| crystal | space group | system | method | remark | magnetization M [μB/atom] |
|---|---|---|---|---|---|
| cubic IrSrBa2O6 | Fm-3m | - | r2SCAN | not the ground state | 0.3 |
| monoclinic CoMnGe2O6 | C2/c | - | PBE+U | - | 0.8 |
| monoclinic PtCoFe | C2/m | +1% biaxial strain in the (100) plane | LDA | - | 1.5 |
| MnFe2Co | Immm | - | PBE | - | 2.0 |
| tetragonal Pt2CoFe | I-4m2 | - | PBE | - | 1.4 |
| monoclinic V3In3As8 | Pm | - | r2SCAN | doubtful | 0.0 |
| rhombohedral PtCo2Fe2 | R3m | - | AM05 | - | 1.8 |
| trigonal VSeTe | P-3m1 | P-3m1 order with 25% unlike pairs | PBE+D3(BJ) | - | 0.3 |
| Cr2SbTe | P-6m2 | -2.4% biaxial strain in the (0001) plane | r²SCAN+rVV10 | - | 1.8 |
| FeTaO4 | F222 | - | PBE | - | 0.0 |
| La3TiO6 | P-62m | - | r2SCAN | - | 0.1 |
| hexagonal MnBaO3 | P6_3mc | -0.75% biaxial strain in the (0001) plane | PBEsol | - | 0.6 |